With r²SCAN, we obtain for RbSbTeO6 (space group Imma) a calculated smallest valence-to-conduction band separation at the same k-point of 2.15 eV.
Calculations on MgBe2P2 (space group P-3m1) with TASK yield an excess of the minimum direct energy gap over Eg (DFT, TASK functional) of 1.73 eV.
Calculations on MoFeGe (space group F-43m) with r2SCAN+rVV10 yield an E_form of -0.06 eV per atom.
With Boltzmann equation in PET-MAD, on a structure that the potential relaxed and DFT didn't, we obtain for ZnGaSbTe (space group R3m) (temperature: 300) a proportion of lattice thermal conductivity due to interband phonon tunnelling at 300 K (Boltzmann transport, machine-learned interatomic potential) of 0.60 %, a Γ_4ph/Γ_total of heat-carrying modes (300 K, BTE, ML potential) of 13.2 %, a phonon mean free path at 50% cumulative lattice thermal conductivity at 300 K (BTE, machine-learning potential) of 199.2 nm, a MLIP lattice thermal conductivity in the a direction at 300 K from the phonon BTE of 18.35 W/(m K), a lattice contribution to the thermal conductivity along b at 300 K (Boltzmann transport, ML interatomic potential) of 18.35 W/(m K) and a lattice contribution to the c-axis thermal conductivity at 300 K from Boltzmann transport theory with a machine learning potential (MLP) of 18.94 W/(m K).
Calculations on MoO3 (molybdenum trioxide) (space group P2/c) (wavelength: 193) with HSE yield a n(193 nm, HSE06) of 1.80 and a Δn at 193 nm (HSE06 bands) of 0.886.
Calculations on Sr21La6O26 (space group Immm) with r²SCAN yield a spectral width of the transparent region above the lowest plasmon frequency of 0.17 eV, an energy width of the hyperbolic regime of 0.00 eV, a chroma C* of 8, a CIELAB lightness of 32, an a* (redness/greenness) of 0.00 and a b* value of 8.
With r2SCAN, Reuss's bound at 300 K, we obtain for Mg4CdS5 (space group I4/m) a bulk modulus (Reuss bound) at 300 K calculated with r²SCAN of 75.7 GPa.
Calculations on MgAgP (space group F-43m) with HSEsol yield a calculated smallest valence-to-conduction band separation at the same k-point of 0.73 eV, a crystal density of 4.88 g/cm^3 and a decomposition energy (negative if stable) of 34 meV/atom.
With r²SCAN, we obtain for ZnAlAsSe (space group R3m) an ε∞ (r2SCAN) of 7.28.
With r²SCAN, we obtain for CsIO3 (cesium iodate) (space group R3m) a shear modulus μ of 14 GPa and an elastic modulus (E) of 36 GPa.
With r2SCAN, intrinsic part, bands filled at 300 K, we obtain for Li3NiIr5Zn (space group Cm) a spin Hall conductivity (r2SCAN) of 141 ħ/e S/cm and a r2SCAN spin Hall conductivity with spin polarization parallel to the spin current of 371 ħ/e S/cm.
With r²SCAN, we obtain for La4Nb4W5O27 (space group Cmmm) an E_form of -2.84 eV per atom.